Calculated properties

* Ag2TiWO6 [R3]: r²SCAN formation energy from the elements -2.00 eV per atom
* MgZrPd2 [I4mm, No. 107]: MACE-MPA-0 (machine-learned potential) formation energy from the elements -0.67 eV per atom
* TaMn4Au [F-43m, No. 216]: MACE-MPA-0 (machine-learned potential) formation energy from the elements -0.05 eV per atom
* La3Cr2N6 [I4/mmm, No. 139], FM state: r²SCAN+rVV10 (remark: doubtful: it includes the strain energy of another functional's geometry) formation energy from the elements -1.29 eV per atom
* Ba3PbO4 [Cmmm, No. 65]: PBEsol formation energy from the elements -2.25 eV per atom
* Mo3TiS7Te [Pm, No. 6]: rev-vdW-DF2 formation energy from the elements -0.97 eV per atom
* ScPd2Ga [Cmcm]: MACE-MPA-0 (machine-learned potential) formation energy from the elements -0.86 eV per atom
* K2BaIrO4 [I-4m2, No. 119]: HSE06 formation energy from the elements -1.60 eV per atom